Simulation summary

| formula | symmetry | system | functional | remark | result |
|---|---|---|---|---|---|
| gaseous SF3Cl⁻ | - | doublet, anion of: chlorotrifluorosulfur | ωB97X-D3(BJ) | - | largest F-S-F angle 165 degrees |
| initially bare Si0.5Ge0.5(100), with buckled dimers (p(2×2)), after adsorbing 6.5 Br per nm² | - | reaction HBr(g) → Br(surface) + 1/2 H2(g), 1.23 nm² supercell | rev-vdW-DF2//r2SCAN+rVV10 | r2SCAN+rVV10 missed its lab check on metals; one random arrangement of the alloy | mean reaction energy (from zero up to this coverage) -1.50 eV |
| O⁻ + S(O)H2 dissociation channel of isolated SO2H2⁻ | - | - | ωB97M-V//ωB97X-D3(BJ) | not checked against measurements; the ion is at best metastable; a dipole-bound anion wouldn't show in this basis | dissociation energy at 0 K 2.74 eV |
| clean tungsten (110) surface | - | reaction Hf(NMe2)4 → C8H23HfN4* + H* (by C-H scission; Hf(NMe2)4 = tetrakis(dimethylamido)hafnium) at a full inhibitor layer of HCOOH (bound by HCOOH → CHO2* + ½ H2; 7.4 per nm²), less one molecule per cell,, surface cell area 1.48 nm² | r2SCAN+rVV10 | not checked against measurements | transition-state energy (relative to the separated reactants) 0.12 eV; activation barrier (from the adsorbed state) 1.06 eV; shift of the transition-state energy by the inhibitor (inhibited less uninhibited surface, each at its best site) 3.73 eV; reaction energy (from the separated reactants to the adsorbed products) -0.12 eV |
| SiCl(CH3)2_ads on copper (111) | - | - | optB88-vdW//rev-vdW-DF2 | the same calculation in rev-vdW-DF2 missed its lab check | formation energy (against CH4(g), SiH4(g), HCl(g) and H2(g)) -1.13 eV |
| INT2 for aqueous H2SO4-assisted Si–N hydrolysis of the Si3N4 model cluster Si(NH2)3-NH2 | - | 3 further explicit waters, etchant at 1 mol/L, its parts already together, associative path; at this point: adduct | ωB97M-V/SMD//B3LYP-D4 | - | Si-N Wiberg bond order (bond to the leaving group) 0.45; intrinsic atomic orbital charge on the central Si 1.74 e; intrinsic atomic orbital charge on the leaving N -0.77 e; Si-O Wiberg bond order (new bond) 0.74 |
| defect complex of an oxygen vacancy and an added hydrogen atom near the a-SiO2/a-InGaZnO4 heterointerface (model 2) | - | distance from interface 2 into the amorphous InGaZnO4: 0.5 Å | HSE06 | one site in one model; the defect moves or rebonds away from this site; a lower structure may be missing; the passivant doesn't stay bonded at the defect; includes a wider rearrangement of the stack; not checked against measurements | passivation reaction energy (negative if exothermic) exchanging atoms with H2 molecules (Fermi level at mid-gap of amorphous InGaZnO4) -1.31 eV |
| amorphous 2:2:1 indium-gallium-zinc oxide | - | Zn atom (bonded to 4 O; 2.50 Å from the defect) at interstitial H (charge -1; as a hydroxyl; nearest metals Ga at 2.3 Å, In at 2.4 Å, In at 2.4 Å, Zn at 2.5 Å and Ga at 2.5 Å) | r2SCAN | such values missed their lab check; a learned potential made the glass; it may ionize in a larger cell; metals trap two of the electrons, and in HSE06 such forms are almost never as stable as charge +1 | quadrupole coupling C_Q of ⁶⁷Zn 30.7 MHz; field-gradient asymmetry η 0.82 |
| NiAl | Pm-3m | surface step running in the [010] direction on the (100) facet with aluminum termination, for the 8-coordinate Al atom (2.98 Å bond cutoff), (501) vicinal model, 14.3 Å terrace width, non-reconstructed one-layer step, energetically preferred edge termination in PBEsol halfway between the chemical potential limits, 8-coordinate Al as its lowest-coordinated atom, aluminum deficiency of 0.5 atoms per edge repeat referenced to crystal and terraces | PBEsol | - | outward displacement from the bulk site (normal to the vicinal surface) -0.08 Å; mean change in its bond lengths from the bulk -1.2 % |
| electron-induced heterolysis Nb(OH)3 → Nb(OH)2⁺ + OH⁻ in the gas phase | - | - | r2SCAN-D4//ωB97X-D3(BJ) | not checked against measurements; a ground state's spin is unsure | thermochemical threshold energy at 0 K 9.95 eV |
| Pd2In3 | P-3m1 | - | RPBE + Boltzmann transport | the same calculation in r2SCAN missed its lab check | phonon-limited resistivity at 673 K (along a) 26.1 μΩ cm; phonon-limited resistivity at 673 K (along c) 41.3 μΩ cm; phonon-limited resistivity at 673 K (averaged over directions) 29.8 μΩ cm |
| amorphous Ta2O5 surface bearing 4.7 OH groups per nm² | - | reaction HfCp2Me2 → Hf(C5H5)2Me* + Me* (HfCp2Me2 = bis(cyclopentadienyl)dimethylhafnium), surface cell area 1.27 nm² | r2SCAN+rVV10 | not checked against measurements; one patch of a glass that a learned potential made; the slab has a lower form | reaction energy (from the separated reactants to the adsorbed products) -1.55 eV |
| amorphous In-Ga-Zn oxide (In:Ga:Zn = 2:1:1) | - | O atom (bonded to 1 In, 1 Ga and 1 Zn; 2.46 Å from the defect) at interstitial H (charge -1; as H on metal; nearest metals In at 1.8 Å, In at 1.9 Å, Ga at 2.8 Å, In at 3.4 Å and Ga at 3.5 Å) | LAK on r2SCAN geometries | such values missed their lab check; a learned potential made the glass; usually not the lowest form at this charge | quadrupole coupling C_Q of ¹⁷O 3.75 MHz |
| F⁻-induced Si–C bond scission in SiF3–CH3 (low-k SiCOH cluster model) in aqueous solution | - | no further explicit waters, etchant at 1 mol/L, associative path | r2SCAN-D4/SMD//B3LYP-D4 | this method missed its lab check; the change with temperature is unreliable; rough, as its top isn't a saddle; B3LYP-D4 and ωB97M-V disagree, so the saddle may be misplaced; with so few waters the separated reactants lie too high, so the etchant seems too reactive | log10 of the Eyring rate per bond in s⁻¹ (80 °C, 1 mol/L of etchant) -22.8 |
| aqueous-phase F⁻-induced Si–O cleavage of the borosilicate glass model SiF3–OB(OH)2 | - | 3 extra explicit H2O, [etchant] = 1 M, associative pathway | LC-ωPBE-D3(BJ)/SMD//B3LYP-D4 | this method missed its lab check; the change with temperature is unreliable | log10 of the Eyring rate per bond in s⁻¹ (80 °C, 1 mol/L of etchant) 7.4 |
| NiSi2 | Fm-3m | slip by 1/2[1-10] on the (110) plane, interplanar spacing 1.90 Å at the slip plane | LDA on r2SCAN geometries | not checked against measurements | unstable stacking fault energy (relaxed only along the normal) 1655 mJ/m² |
| HF-assisted hydrolysis of the Si-Br bond of SiH(SiH3)2-Br (cluster model of halogen-etched Si) in water | - | 3 extra explicit H2O, [etchant] = 1 M, associative pathway | ωB97M-V/C-PCM//B3LYP-D4 | this method missed its lab check; rough, as its top isn't a saddle | Gibbs energy barrier at 25 °C (largest rise from the reactants or any minimum reached first) 32.5 kJ/mol; log10 of the Eyring rate per bond in s⁻¹ (25 °C, 1 mol/L of etchant) 7.1 |
| bare C54-phase TiSi2(001) | - | C atom (bonded to 3 H and C, and to Ti of the surface; one of 2 alike) of intact adsorbed GaEt3, θ = 0.64 nm⁻² | PBEsol ΔSCF on r2SCAN+rVV10 geometries | not checked against measurements; the thin slab distorts; the surface is metastable, as it has a lower form; at best metastable, as a reacted form is lower | core-level C 1s binding-energy shift (relative to C bonded to 3 H and C in gaseous GaEt3, after adding the adsorbate-free surface's work function) -1.55 eV |
| Si(100)(2×1) with 0.5 ML OH and 0.5 ML H paired on each dimer, with OH confined to one side of the row | - | surface O atom (bonded to H and Si; level with the surface's top heavy atom; one of 4 alike) | r2SCAN on r2SCAN+rVV10 geometries | - | Bader charge of O (ground state) -1.46 e; Bader charge of O (with the core hole, counting its charge) -0.86 e |
| dissociation of adsorbed Mo(NH)Br4 into adsorbed Mo(NH)Br3 and Br on Mo/N-terminated β-Mo2N(001) | - | - | rev-vdW-DF2 | this method missed its lab check | activation barrier from the adsorbed reactant 0.29 eV |
| monoclinic HfO2 | - | C atom occupying a Hf lattice site (C_{Hf}), charge -4, C relaxed off the site, like an interstitial beside a vacancy, no free-carrier scattering, 1e20 defects/cm³, axes a < b < c | HSE06 (partly with r2SCAN force constants) + T-matrix and Boltzmann transport | the same calculation in r2SCAN missed its lab check on dopants that give free carriers; the defect's scattering is probably a little low; the host's anharmonic force constants fit less well than usual | lattice thermal conductivity at 300 K (along a) 8.81 W/(m K); lattice thermal conductivity at 300 K (along b) 9.07 W/(m K); lattice thermal conductivity at 300 K (perpendicular to a and b) 7.73 W/(m K) |
| pseudomorphic Ru film on Rh(111) | - | - | r2SCAN+rVV10 | - | biaxial misfit strain (positive if stretched) (against its own hcp (0001)) -0.7 % |
| amorphous 1:2:1 indium-gallium-zinc oxide | - | In atom (with a share of the trapped electrons; neighbours O at 2.07, 2.15 and 2.27 Å; nearest metal Ga at 2.70 Å; 2.58 Å from the defect) at interstitial H (charge -1; as a hydroxyl; nearest metals In at 2.6 Å, Ga at 2.6 Å, In at 2.6 Å, Ga at 2.9 Å and Ga at 3.3 Å) | r2SCAN | a learned potential made the glass; metals trap two of the electrons, and in HSE06 such forms are almost never as stable as charge +1; includes a lasting rearrangement of the glass | gain of s electrons in the atom's sphere (relative to the same atom without the defect) 0.17 |
| excess chlorine atom in a-WSi2 | - | in one cell, at the most stable site, with nearby atoms W 2.40, W 2.47, Si 2.81 Å away | r2SCAN | a most stable site has a host atom moved to another place, and a lower one may have been missed; a learned potential made the glass | Bader charge of Cl -0.66 e; rough partial volume of Cl 20.0 Å³; largest displacement of a host atom (one of Si) 2.31 Å |
| gas-phase ion-pair formation e⁻ + Nb(NtBu)(NEt2) → Nb(NtBu)⁻ + NEt2⁺ (rearranged) + e⁻ | - | - | B2GP-PLYP-D3(BJ)//ωB97X-D3(BJ) | not checked against measurements; a ground state's spin is unsure; spin-contaminated | thermochemical threshold energy at 0 K 7.76 eV |
| one N atom replacing one O atom in amorphous In-Zn oxide (In:Zn atomic ratio 1:5) | - | in place of an O atom that was bonded to two Zn (2.00, 2.11 Å) and two In (2.15, 2.21 Å) | HSE06 | a learned potential made the glass; not checked against measurements, and a related check on crystals missed; one site in one model | transition level above valence band (+1/-1) 1.81 eV |
| Al-substituted polar orthorhombic HfO2 with Al on 6.25% of cation sites and 1.56% of the O sites vacant to compensate it | - | (111)-oriented film at +1% biaxial strain, single Hf30Al2O63 special quasirandom structure | r2SCAN+rVV10 | - | effective coordination number of Al 5.1; mean bond length of Al 1.916 Å; effective coordination number of Hf 6.5; mean bond length of Hf 2.126 Å; effective coordination number of O 3.3; mean bond length of O 2.110 Å |
| reaction of InF3 with CH3OH to form In(CH3O)F2 and HF in the gas phase | - | - | r2SCAN-D4//ωB97X-D3(BJ) | - | reaction enthalpy at 298 K 23.9 kJ/mol |
| gas-phase reaction e + Cu(CO)3 → CO⁺ + Cu(CO)2 + 2e | - | - | r2SCAN-D4//ωB97X-D3(BJ) | not checked against measurements | thermochemical threshold energy at 0 K 15.07 eV |
| β-ZrF4(-111) surface | - | reaction Zr* + 4 F* + Al(CH3)3(g) → Zr vacancy + ZrF3(CH3)(g) + AlF(CH3)2(g) at a top Zr atom (originally bonded to 6 F), 1.80 nm² supercell | HSE06-D3(BJ)//r2SCAN+rVV10 | r2SCAN+rVV10 missed its lab check on which materials etch | overall reaction energy per atom removed 2.64 eV |
| a vacancy of Ti in free-standing monolayer TiS3 | - | - | HSE06 | - | most stable charge with Fermi level in mid gap 0.00 e; highest stable charge 0.00 e; lowest stable charge -1 e |
| (101) surface of α-cristobalite SiO2 with 4.9 NH2 groups per nm² | - | band of the Si-N stretch of NH2 bonded to Hf and Si (mixed with the motion of the slab's own bonds; 2 modes per cell) at the reacting site after the step N-H* + HfCl4 → N-HfCl3* + HCl, 1.6 nm² surface cell | r2SCAN+rVV10 | not checked against measurements; one of several forms of this termination; the product may have lower forms | infrared intensity (per cell, field normal to the surface) 70 km/mol |